DFT results

## trivalent Si center back-bonded to two Si atoms and one O atom near the Si(001)/Al2O3 interface, 0.6 Å into the Si from interface 2, the lower (001) face of Si against Al2O3, total charge 0, reaction: Si-H + HF → Si-F + H2
DFT-HSE06 results
remark: one path at one site in one model; r2SCAN's zero-point terms may not suit the hybrids; not checked against measurements
energy of the transition state with respect to a lone neutral passivated site and a free HF molecule: 0.68 eV